Cd2SeS (Pmn21) was studied in DFT-r2SCAN, where its heat of formation equals -0.77 eV per atom. Within DFT-PBE, Ga4AlP5 (Imm2) is found to have a heat of formation of -0.46 eV per atom. Tl2TiF6 (P-3m1) was studied in DFT-PBEsol, where its heat of formation equals -2.75 eV per atom. ZrVP (Pnma) was studied in DFT-PBEsol, where its heat of formation equals -1.22 eV per atom.